SiCl4 adsorbed on the clean MgO(100) surface, associative (non-dissociative) adsorption at 0.71 nm⁻² by r2SCAN+rVV10 (remark: a bond of the surface opens) => q_ads (Bader, net) -0.14 e, ΔE_vac on adsorption 0.94 eV
CCHCH(O)CCC/Ru(10-11) by rev-vdW-DF2 => total net Bader charge summed over the adsorbate atoms -1.76 e, work-function difference between the surface with and without the adsorbate, one adsorbate per 0.93 nm² -0.33 eV, highest adsorbate normal-mode frequency (harmonic approximation) 3057 cm^-1
CCCCC surface species on an MoSi2(112) slab (tetragonal, Si-terminated) by rev-vdW-DF2 (remark: the surface itself rearranges) => total net Bader charge summed over the adsorbate atoms -5.35 e, work-function difference between the surface with and without the adsorbate, one adsorbate per 1.24 nm² 0.03 eV, highest adsorbate normal-mode frequency (harmonic approximation) 1268 cm^-1
NH2 adsorbed on Mo(110) precovered with 12.5 CO per nm², 1.12 nm² cell by rev-vdW-DF2 => total net Bader charge summed over the adsorbate atoms -0.36 e, ΔΦ_ads 0.15 eV, highest adsorbate normal-mode frequency (harmonic approximation) 3310 cm^-1
SiH2Cl2 adsorbed on Si(100)-(2×1), with one Cl on each dimer atom, coverage 0.85 per nm², intact by r2SCAN+rVV10 => q_ads (Bader, net) 0.00 e, ΔE_vac on adsorption 0.06 eV
MoF6 adsorbed on bare RuAl(110), coverage 1.00 per nm², intact by r2SCAN+rVV10 (remark: partly dissociated, with a bond stretched by over 18%; at best metastable, as a reacted form is lower in r2SCAN+rVV10) => q_ads (Bader, net) -2.30 e, change in work function on adsorption (ΔΦ) 0.91 eV
SiH2Cl adsorbed on Ni(111) by rev-vdW-DF2 => total net Bader charge summed over the adsorbate atoms 0.24 e, work-function difference between the surface with and without the adsorbate, one adsorbate per 0.85 nm² -0.13 eV, highest adsorbate normal-mode frequency (harmonic approximation) 1671 cm^-1
Al(NMe2)3 adsorbed on α-quartz SiO2(0001) with 9.7 geminal silanols per nm², coverage 0.70 per nm², intact by r2SCAN+rVV10 (remark: at best metastable, as a reacted form is lower in r2SCAN+rVV10) => q_ads (Bader, net) 0.01 e, ΔE_vac on adsorption -0.06 eV